Computed values

| crystal | case | theory | remark | result |
|---|---|---|---|---|
| gas-phase reaction ZrH4 + NH3 → ZrH3(NH2) + H2 | - | PBE0-D3(BJ) | not checked against measurements; the reactants first form a complex; the barrier from the reactants' complex may be much higher | apparent enthalpy barrier of the single step at 298 K, relative to infinitely separated reactants -38.5 kJ mol⁻¹; single-step activation entropy from isolated reactants at T = 298 K, p = 1 bar -120 J/(mol K) |
| gas-phase reaction In(OtBu)3 + H2S → In(OtBu)2(SH) + tBuOH | - | PBE0-D3(BJ) | not checked against measurements; the reactants first form a complex; the barrier from the reactants' complex may be much higher | apparent enthalpy barrier of the single step at 298 K, relative to infinitely separated reactants -52.0 kJ mol⁻¹; single-step activation entropy from isolated reactants at T = 298 K, p = 1 bar -153 J/(mol K) |
| the gas-phase ligand exchange MoO2Br2 + Si2H6 → MoH(O)2Br + SiH3SiH2Br | - | ωB97M-V//ωB97X-D3(BJ) | not checked against measurements | singlet TS enthalpy relative to isolated reactants (T = 298 K) 108.7 kJ mol⁻¹ |
| gas-phase reaction GeH3(vinyl) → GeH4 + C2H2 | - | CCSD(T)//PBE0-D3(BJ) | not checked against measurements | single-step enthalpy barrier at 298 K 390.6 kJ mol⁻¹ |
| the gas-phase reaction BH2(NMe2) → BH + HNMe2 | - | r²SCAN-D4//PBE0-D3(BJ) | not checked against measurements; the saddle lies below the separated products; the program warned about an electronic state | single-step enthalpy barrier at 298 K 432.2 kJ mol⁻¹ |
| gas-phase reaction Al(NHMe)3 → AlH(NHMe)2 + HN=CH2 | - | ωB97M-V//PBE0-D3(BJ) | not checked against measurements | single-step enthalpy barrier at 298 K 189.5 kJ mol⁻¹; ΔG^‡ for one step at 298 K, 1 bar 191 kJ mol⁻¹; ΔG^‡ for one step at 500 K, 1 bar 192 kJ mol⁻¹; ΔG^‡ for one step at 700 K, 1 bar 194 kJ mol⁻¹ |
| gas-phase abstraction MoO2(acac)2 + H → MoO2(CH3C(O)CHC(CH2)O)(acac) + H2 | acac: acetylacetonate | r²SCAN-D4//ωB97X-D3(BJ) | the same calculation in ωB97M-V missed its lab check on activation energies | doublet TS enthalpy relative to isolated reactants (T = 298 K) -3.7 kJ mol⁻¹ |
| gas-phase abstraction pathway from SiHCl₃ + NH₂ to SiCl₃ + NH₃ | - | PW6B95-D3(BJ)//ωB97X-D3(BJ) | the same calculation in ωB97M-V missed its lab check on activation energies | doublet TS enthalpy relative to isolated reactants (T = 298 K) 5.2 kJ mol⁻¹ |
| reaction of GeCl₄ with N₂H₄ to form GeCl₃NHNH₂ and HCl in the gas phase | - | ωB97M-V//ωB97X-D3(BJ) | this method missed its lab check on activation energies | singlet TS enthalpy relative to isolated reactants (T = 298 K) 48.5 kJ mol⁻¹ |
| reaction of Al(CH₃)₃ with H₂O₂ to form Al(CH₃)₂(OOH) and CH₄ in the gas phase | - | CCSD(T)//ωB97X-D3(BJ) | the same calculation in ωB97M-V missed its lab check on activation energies | singlet TS enthalpy relative to isolated reactants (T = 298 K) -7.0 kJ mol⁻¹ |
| the gas-phase reaction AlMe2(NEtMe) → AlMe2(NHMe) + C2H4 | - | ωB97M-V | not checked against measurements | single-step enthalpy barrier at 298 K 293.9 kJ mol⁻¹; ΔG^‡ for one step at 298 K, 1 bar 292 kJ mol⁻¹; ΔG^‡ for one step at 500 K, 1 bar 290 kJ mol⁻¹; ΔG^‡ for one step at 700 K, 1 bar 288 kJ mol⁻¹; ΔS‡ (298 K, 1 bar), one step 7 J/(mol K) |
| gas-phase reaction NiBr2 + H2 → NiHBr + HBr | - | CCSD(T)//PBE0-D3(BJ) | not checked against measurements; the saddle lies below the separated products; the program warned about an electronic state; a large T1 diagnostic; oxidative addition wasn't searched | apparent enthalpy barrier of the single step at 298 K, relative to infinitely separated reactants 108.0 kJ mol⁻¹ |
| gas-phase reaction GeF4 + H2S → GeF3(SH) + HF | - | ωB97M-V//PBE0-D3(BJ) | not checked against measurements; the barrier from the reactants' complex may be much higher | apparent enthalpy barrier of the single step at 298 K, relative to infinitely separated reactants 83.9 kJ mol⁻¹; ΔG^‡ at 298 K, 1 bar for one step, referenced to isolated reactants 124 kJ mol⁻¹; ΔG^‡ at 500 K, 1 bar for one step, referenced to isolated reactants 153 kJ mol⁻¹; ΔG^‡ at 700 K, 1 bar for one step, referenced to isolated reactants 181 kJ mol⁻¹ |
| reaction of SiH₂Cl₂ with (CH₃)₃CNH₂ to form SiH₂ClNHC(CH₃)₃ and HCl in the gas phase | - | PW6B95-D3(BJ)//ωB97X-D3(BJ) | the same calculation in ωB97M-V missed its lab check on activation energies; the saddle lies below the separated products | singlet TS enthalpy relative to isolated reactants (T = 298 K) 15.8 kJ mol⁻¹ |
| the gas-phase reaction HfCl4 + Si(OH)(OSiH3)3 → Hf(OSi(OSiH3)3)Cl3 + HCl | second reactant: a molecular model of a lone silanol; surface modeled: silica | r²SCAN-D4//ωB97X-D3(BJ) | not checked against measurements; the saddle lies below the separated products; another of the model's groups binds in the highest saddle, which may lie too low | singlet TS enthalpy relative to isolated reactants (T = 298 K) -26.0 kJ mol⁻¹ |
| gas-phase reaction BCl3 + H2O → BCl2(OH) + HCl | - | CCSD(T)//PBE0-D3(BJ) | not checked against measurements; the barrier from the reactants' complex may be much higher | apparent enthalpy barrier of the single step at 298 K, relative to infinitely separated reactants 45.7 kJ mol⁻¹ |
| gas-phase reaction GeH3(OtBu) → GeH3(OH) + Me2C=CH2 | - | PBE0-D3(BJ) | not checked against measurements | single-step enthalpy barrier at 298 K 231.9 kJ mol⁻¹; ΔS‡ (298 K, 1 bar), one step 17 J/(mol K) |
| gas-phase reaction ReF6 + H2O → ReF5(OH) + HF | - | ωB97M-V//PBE0-D3(BJ) in PySCF | not checked against measurements; spin-orbit coupling is treated only roughly; the barrier from the reactants' complex may be much higher | apparent enthalpy barrier of the single step at 298 K, relative to infinitely separated reactants 62.3 kJ mol⁻¹ |
| gas-phase reaction CH3CHCCCH2 → CH3CCCCH + H2 | - | r²SCAN-D4//PBE0-D3(BJ) | the same calculation in ωB97M-V missed its lab check on main-group barriers | single-step activation enthalpy at 298 K 322.1 kJ mol⁻¹ |
| gas-phase reaction Al(C2H5)2I → AlH(C2H5)I + C2H4 | - | rev-vdW-DF2//PBE0-D3(BJ) | the same calculation in ωB97M-V missed its lab check on main-group barriers; the saddle lies below the separated products | single-step activation enthalpy at 298 K 116.3 kJ mol⁻¹ |
| gas-phase reaction BCl2(OEt) → BHCl2 + MeCHO | - | PBE0-D3(BJ) | not checked against measurements | single-step enthalpy barrier at 298 K 230.1 kJ mol⁻¹; ΔS‡ (298 K, 1 bar), one step -2 J/(mol K) |
| gas-phase reaction GaH2(NEtMe) → GaH2(NHMe) + C2H4 | - | ωB97M-V//PBE0-D3(BJ) | not checked against measurements | single-step enthalpy barrier at 298 K 302.7 kJ mol⁻¹; ΔG^‡ for one step at 298 K, 1 bar 302 kJ mol⁻¹; ΔG^‡ for one step at 500 K, 1 bar 302 kJ mol⁻¹; ΔG^‡ for one step at 700 K, 1 bar 302 kJ mol⁻¹ |
| gas-phase abstraction pathway from BBr₃ + SiH₃ to BBr₂ + SiH₃Br | - | CCSD(T)//ωB97X-D3(BJ) | the same calculation in ωB97M-V missed its lab check on activation energies; its basis overbinds saddles with such heavy atoms, so the barrier is probably too low | doublet TS enthalpy relative to isolated reactants (T = 298 K) 30.6 kJ mol⁻¹ |
| gas-phase reaction Mo(NEtMe)4 → MoH(NEtMe)3 + MeN=CHMe | - | PBE0-D3(BJ) | not checked against measurements; the saddle lies below the separated products; the products need a change of spin | single-step enthalpy barrier at 298 K 107.3 kJ mol⁻¹; ΔS‡ (298 K, 1 bar), one step -12 J/(mol K) |
| gas-phase reaction AlH2(dmap) → AlH(CH3N(CH2)CH2CH(CH3)O) + H2 | dmap: 1-dimethylamino-2-propoxide | rev-vdW-DF2//PBE0-D3(BJ) | the same calculation in ωB97M-V missed its lab check on main-group barriers | single-step activation enthalpy at 298 K 200.0 kJ mol⁻¹ |
| gas-phase ligand exchange NbH3Cp2 + Al(CH3)3 → NbH2(CH3)Cp2 + AlH(CH3)2 | - | r²SCAN-D4//ωB97X-D3(BJ) | not checked against measurements | singlet TS enthalpy relative to isolated reactants (T = 298 K) 102.5 kJ mol⁻¹ |
| gas-phase reaction AsH2Et → AsH + C2H6 | - | PBE0-D3(BJ) | not checked against measurements; the products need a change of spin | single-step enthalpy barrier at 298 K 198.5 kJ mol⁻¹; ΔS‡ (298 K, 1 bar), one step 7 J/(mol K) |
| the gas-phase protolysis WF6 + HN(CH3)2 → W(N(CH3)2)F5 + HF | - | r²SCAN-D4//ωB97X-D3(BJ) | the same calculation in ωB97M-V missed its lab check on activation energies | singlet TS enthalpy relative to isolated reactants (T = 298 K) 75.2 kJ mol⁻¹ |
| gas-phase reaction WO2F2 + H2 → WO2HF + HF | - | CCSD(T)//PBE0-D3(BJ) | not checked against measurements | apparent enthalpy barrier of the single step at 298 K, relative to infinitely separated reactants 141.3 kJ mol⁻¹ |
| gas-phase reaction Ga(NEtMe)3 → Ga(NHMe)(NEtMe)2 + C2H4 | - | PBE0-D3(BJ) | not checked against measurements | single-step enthalpy barrier at 298 K 260.7 kJ mol⁻¹; ΔS‡ (298 K, 1 bar), one step 1 J/(mol K) |
| gas-phase reaction SnMe3(NHEt) → SnHMe3 + HN=CHMe | - | CCSD(T)//PBE0-D3(BJ) | not checked against measurements | single-step enthalpy barrier at 298 K 244.8 kJ mol⁻¹ |
| the gas-phase reaction B(OMe)3 + H2S → B(OMe)2(SH) + MeOH | - | CCSD(T)//PBE0-D3(BJ) | not checked against measurements; the barrier from the reactants' complex may be much higher | apparent enthalpy barrier of the single step at 298 K, relative to infinitely separated reactants 121.4 kJ mol⁻¹ |